DFT results

| Crystal | Symmetry | Method | Result |
|---|---|---|---|
| Sc5In2Bi2 | Cmce | r2SCAN+rVV10 | E_form -0.7 eV atom⁻¹ |
| Li3PmTm2Te6 | C2/m | r2SCAN+rVV10 | E_form -1.5 eV atom⁻¹ |
| Zn3Mn3O8 | C2/m | r2SCAN+U | saturation magnetisation μ_0M_s 0.87 T |
| C16H18Cl2O2Sn | P-1 | r2SCAN+rVV10 | ΔE_hull 177 meV atom⁻¹; crystal binding energy relative to isolated atoms 4.74 eV atom⁻¹; theoretical density 1.73 g/cm3; heat of formation with spin-orbit effects included -0.201 eV atom⁻¹ |